First-principles data

r²SCAN run on Sr3RhRu2O9 (P-3m1) finished: ⟨V_Bader⟩(Sr) = 15.9 Å³, ⟨V_Bader⟩(Rh) = 10.8 Å³, ⟨V_Bader⟩(Ru) = 9.9 Å³, ⟨V_Bader⟩(O) = 11.8 Å³
r2SCAN+rVV10 run on C22H26CdCl2N6O12 (P-1) finished: ⟨V_Bader⟩(N) = 14.8 Å³, ⟨V_Bader⟩(H) = 4.5 Å³, ⟨V_Bader⟩(Cd) = 14.9 Å³, ⟨V_Bader⟩(C) = 9.8 Å³, ⟨V_Bader⟩(O) = 16.7 Å³, ⟨V_Bader⟩(Cl) = 5.4 Å³